{"compound": "Ta2NbN3", "space_group": "Cm", "method": "DFT (PBEsol)", "atomic volume [Å³ per atom]": 10.7}
{"compound": "MoB4", "space_group": "Immm", "method": "MACE-MPA-0 (machine-learned potential)", "Debye characteristic temperature from elastic data [K]": 1005}